Calculated properties

Task: estimate the rev-vdW-DF2 result for O on Se's site beside a vacancy of Se across the layer in free-standing monolayer 2H-MoSe2 (remark: such values missed their lab check).
Answer: (+/0) thermodynamic transition level above the valence band edge -0.27 eV, (+/0) thermodynamic transition level below the conduction band edge 1.76 eV, (+1/0) charge transition level relative to the vacuum level -5.80 eV, (0/-) thermodynamic transition level above the valence band edge 1.38 eV, (0/-) thermodynamic transition level below the conduction band edge 0.11 eV and (0/-1) charge transition level relative to the vacuum level -4.15 eV

Task: estimate the DD-r2SCAN result for Mg on Hf's site next to interstitial H in HfO2 (space group Pca21) (in its lowest form at each charge) (remark: the pair may not be bound; not checked against measurements).
Answer: (-/3-) thermodynamic transition level above the valence band edge 4.95 eV, d(E$_{T}$ − E$_{V}$)/dp, -1/-3 level 15 meV/GPa and pressure coefficient of E$_{C}$ − ε(-1/-3) -4 meV/GPa

Task: estimate the r2SCAN+rVV10 result for interstitial In inside the layer in free-standing monolayer InSe (remark: the same atoms are lower as another defect; such values missed their lab check).
Answer: (+/0) thermodynamic transition level above the valence band edge 1.31 eV, (+/0) thermodynamic transition level below the conduction band edge 0.76 eV, (+1/0) charge transition level relative to the vacuum level -4.96 eV, (0/-) thermodynamic transition level above the valence band edge 1.81 eV, (0/-) thermodynamic transition level below the conduction band edge 0.27 eV and (0/-1) charge transition level relative to the vacuum level -4.46 eV

Task: estimate the rev-vdW-DF2 result for Nb_Mo in free-standing monolayer 2H-MoS$_{2}$ under 2% biaxial tensile strain (remark: such values missed their lab check).
Answer: (+/0) thermodynamic transition level above the valence band edge -0.28 eV, (+/0) thermodynamic transition level below the conduction band edge 1.59 eV, (+1/0) charge transition level relative to the vacuum level -6.33 eV, (0/-) thermodynamic transition level above the valence band edge 0.47 eV, (0/-) thermodynamic transition level below the conduction band edge 0.84 eV and (0/-1) charge transition level relative to the vacuum level -5.58 eV

Task: estimate the HSE06 + a hydrogenic model with r2SCAN's band mass result for a Gd substitutional on Cd in wurtzite CdSe (space group P6$_{3}$mc, #186) (remark: spin-orbit coupling matters here, and is left out; this method missed its lab check; 4f levels left out).
Answer: (+/0) thermodynamic transition level above the valence band edge 1.57 eV and (+/0) thermodynamic transition level below the conduction band edge 0.02 eV

Q: What does DD-RSH-CAM give for Co on Ge's site in zinc-blende GeSi (space group F-43m) (remark: less sure for a partly filled d or f shell; this method missed its lab check)?
A: The (0/-) thermodynamic transition level above the valence band edge is 0.56 eV and the (0/-) thermodynamic transition level below the conduction band edge is 0.45 eV.

Q: What does HSE06 give for a Mg substitutional on Si in beta-Si$_{3}$N$_{4}$ (net spin 1 μB at charge -1 and 0 μB at charge -2)?
A: The (-/2-) thermodynamic transition level above the valence band edge is 1.40 eV and the (-/2-) thermodynamic transition level below the conduction band edge is 4.37 eV.

Q: What does G0W0@r2SCAN + r2SCAN relaxation energies give for Ta on B's site in cubic BAs (space group F-43m) (remark: spin-orbit coupling matters here, and is left out; less sure for a partly filled d or f shell; a charge may not be stable; not converged with the cell's size; not checked against measurements)?
A: The (2+/+) thermodynamic transition level above the valence band edge is 0.16 eV and the (-/2-) thermodynamic transition level above the valence band edge is 2.10 eV.

Task: estimate the PBEsol on r2SCAN geometries result for an extra Mo atom in organosilicate glass (SiCOH) with two methyl groups to three Si (mean over cells' lowest sites) (remark: not checked against measurements; the glass is a bond-switching model).
Answer: (2+/+) thermodynamic transition level above the valence band edge 1.49 eV and (+/0) thermodynamic transition level above the valence band edge 3.33 eV

Q: What does DD-RSH-CAM give for a S substitutional on F in rutile MgF$_{2}$ (space group P4$_{2}$/mnm, #136) (remark: a charge may not be stable; the carriers may be the host's own; the host's gap may be too wide; this method missed its lab check)?
A: The (4+/3+) thermodynamic transition level above the valence band edge is 3.72 eV and the (4+/3+) thermodynamic transition level below the conduction band edge is 10.49 eV.

Task: estimate the DD-RSH-CAM result for a B substitutional on O in alpha-BeO (remark: an unsure finite-size correction; the host's gap may be too wide).
Answer: (5+/3+) thermodynamic transition level above the valence band edge 3.49 eV and (5+/3+) thermodynamic transition level below the conduction band edge 8.18 eV

Q: What does r2SCAN+rVV10 on r2SCAN geometries give for an extra Ca atom in H-free amorphous silicon oxycarbide with 9% C (mean over cells' lowest sites) (remark: not checked against measurements; the glass is a bond-switching model; a charge between them is left out, as it didn't stay on the guest)?
A: The (2+/0) thermodynamic transition level above the valence band edge is 2.84 eV.